Formula	Space group	Functional	Volumetric mass density [g/cm³]	Energy relative to competing phases [meV/atom]	Cohesive energy of the solid [eV atom⁻¹]	Total density of states (TDOS) at E_F [per eV per atom]
FeMn₂VP₄	Cc, #9	DFT-r2SCAN	5.69	59	4.23	0.28